First-principles data

Task: estimate the RPBE result for Cu self-diffusion along the coincidence interface of Cu(111) with Ta-terminated trigonal Ta2N(0001) (13:9 surface unit cells, twist angle 13.9°, in-plane strain in Ta2N of -1.2% and -1.2%) (remark: the same calculation in r2SCAN missed its lab check; an idealized interface).
Answer: migration barrier of the Cu vacancy (along [-101]) 0.95 eV, migration barrier of the Cu vacancy (along [1-21]) 0.95 eV, migration barrier of the Cu self-interstitial (along [-101]) 0.13 eV and migration barrier of the Cu self-interstitial (along [1-21]) 0.13 eV

Q: What does rev-vdW-DF2 give for CCCHCHCO on Rh(100)?
A: The shortest bond from adsorbate C to surface Rh is 1.97 Å, the shortest bond from adsorbate O to surface Rh is 2.21 Å, the longest C-C bond length within the adsorbate is 1.46 Å, the C-H bond length within the adsorbate is 1.10 Å and the C-O bond length within the adsorbate is 1.34 Å.